Simulation summary

We ran PBE on a neutral P vacancy in LiPSe2 (Cc) (under +2.4% of biaxial strain in the (100) plane (on the ordered crystal's own axes), 32-atom cell, from the pure elements) and found that its defect formation enthalpy ΔHf is 0.98 eV. We ran MACE-MPA-0 (machine-learned potential) on the neutral N vacancy (site 2 of 2) in beta-Si3N4 (28-atom cell, Si-rich) and found that its defect formation enthalpy ΔHf is 2.53 eV. When neutral antisite As on the Ga sublattice (site 1 of 4) in InGa2As3 (Pm, monoclinic) (24-atom cell, from the pure elements) is calculated with r2SCAN, the defect formation enthalpy ΔHf is 2.10 eV. We ran PBE on a neutral Ge vacancy (site 1 of 4) in Ge7Si3 (Cm) (30-atom cell, Ge-rich) (remark: doubtful: it includes the strain energy of another functional's geometry) and found that its defect formation enthalpy ΔHf is 1.95 eV. We ran PBE on neutral antisite Au on the Ag sublattice in AgAuO (Cmme, orthorhombic) (24-atom cell, from the pure elements) (remark: doubtful: it includes the strain energy of another functional's geometry) and found that its defect formation enthalpy ΔHf is 0.41 eV. When the neutral H vacancy in CsCaH3 (R-3m, rhombohedral) (under -1% of biaxial strain in the (111) plane (on the ordered crystal's own axes), 45-atom cell, from the pure elements) is calculated with PBE+D4 (remark: doubtful: it includes the strain energy of another functional's geometry), the defect formation enthalpy ΔHf is 1.68 eV. We ran PET-OMat-S+D3(BJ) (machine-learned potential) on the neutral Te self-interstitial in chalcopyrite CuGaTe2 (32-atom cell, from the pure elements) and found that its defect formation enthalpy ΔHf is 2.28 eV. We ran PET-OMAD-S (machine-learned potential) on a neutral Ta interstitial in GaTa4Se8 (F-43m) (26-atom cell, from the pure elements) and found that its defect formation enthalpy ΔHf is 1.70 eV. We ran PBEsol on neutral antisite Hg on the Zn sublattice in CdHgZnTe3 (P3m1, trigonal) (24-atom cell, from the pure elements) and found that its defect formation enthalpy ΔHf is 0.42 eV. We ran PET-OMAD-S (machine-learned potential) on neutral antisite Al on the C sublattice in 211 MAX phase Nb2AlC (under -0.75% of biaxial strain in the (0001) plane (on the ordered crystal's own axes), 32-atom cell, from the pure elements) and found that its defect formation enthalpy ΔHf is 5.61 eV. We ran PBEsol on a neutral O vacancy (next to 1 Cu) in Cu2InAlO4 (P-3m1) (32-atom cell, from the pure elements) and found that its defect formation enthalpy ΔHf is 3.72 eV. When a neutral Se-on-Sn antisite (site 3 of 4) in Sn4GeSeTe4 (Cm) (30-atom cell, from the pure elements) is calculated with PET-MAD-S 1.6 (machine-learned potential) (remark: doubtful), the defect formation enthalpy ΔHf is 1.24 eV.